Calculations on HfCl4 adsorbed on a full inhibitor layer of benzaldehyde (bound by benzaldehyde → C7H5O* + ½ H2; 2.5 per nm²) on bare (0001) face of ruthenium (A = 1.57 nm² per cell) with transition-state theory on rev-vdW-DF2//r²SCAN+rVV10 (remark: not checked against measurements; the inhibitors move aside, over an unknown barrier; with estimated vibrations) yield an Arrhenius Ea for molecular desorption at 250 °C of 0.96 eV, a decadic logarithm of the molecular desorption rate constant in s⁻¹ at 150 °C of 6.1, a decadic logarithm of the molecular desorption rate constant in s⁻¹ at 250 °C of 8.3 and a decadic logarithm of the molecular desorption rate constant in s⁻¹ at 350 °C of 9.8.